| Compound | Theory | Remark | Thermochemical reaction threshold ΔE(0 K) [eV] |
|---|---|---|---|
| gas-phase dissociative ionization e⁻ + BEtCl → BEt + Cl⁺ + 2 e⁻ | ωB97M-V//ωB97X-D3(BJ) | not checked against measurements | 17.03 |
| gas-phase EI fragmentation pathway GaCl2Br + e⁻ → GaCl2 + Br⁺ + 2e⁻ | PBE0-D3(BJ)//ωB97X-D3(BJ) | not checked against measurements | 15.26 |